Within r2SCAN meta-GGA, Ia-3 In2O3 with 9.5×10²⁰ Br atoms/cm³ occupying 2.08% of the O positions (periodic array of neutral dopants, at the undoped r2SCAN lattice, no spin-orbit coupling) (remark: not checked against measurements) is found to have a Fermi energy above the conduction band edge for jellium doping of the pure host to the same electron density of 1.212 eV.
Within HSE06 on r2SCAN geometries, InSb (F-43m) with Sn on 3.12% of the In sites (4.5×10²⁰ cm⁻³) (periodic array of neutral dopants, at the undoped r2SCAN+rVV10 lattice, no spin-orbit coupling) (remark: not checked against measurements; the sampled k-points may miss some valleys) is found to have a Fermi energy above the conduction band edge for jellium doping of the pure host to the same electron density of 0.973 eV.